Simulation summary

| Compound | Symmetry | Theory | Result |
|---|---|---|---|
| Al₂HfTe₅ (aluminum hafnium telluride) | #11 | r2SCAN+rVV10 | calculated energy gap 0.00 eV |
| Cs9In5Si7O26 | R3 | r2SCANh | formation energy from the elements -2.36 eV per atom |
| Ca₄HfSi₄O₁₄·5H₂O | #1 | the RPA on the volume (on r2SCAN's orbitals) | RPA equilibrium volume 10.37 A^3/atom |
| TaMnAl intermetallic | #63 | DFT-r2SCAN | calculated energy gap 0.00 eV |